Simulation summary

CaSc (P4/nmm)
functional: DFT-r2SCAN
spectral reflectance R(λ) at 450 nm: 45 %
spectral reflectance R(λ) at 550 nm: 69 %
spectral reflectance R(λ) at 633 nm: 67 %
spectral reflectance R(λ) at 650 nm: 67 %

Sn4BiSb3 (Pm-3m)
functional: r²SCAN+rVV10
remark: metallic, and in good metals electrons carry most of the heat
B/G: 2.01
longitudinal sound velocity: 3.62 km s⁻¹
transverse acoustic velocity: 1.98 km s⁻¹
average acoustic velocity: 2.20 km s⁻¹
Debye temperature: 213 K
lower limit of lattice thermal conductivity: 0.45 W/(m K)